{"compound": "Sn5 Te6", "space_group": "C2/m", "method": "HSE06", "formation energy per atom [eV per atom]": -0.2}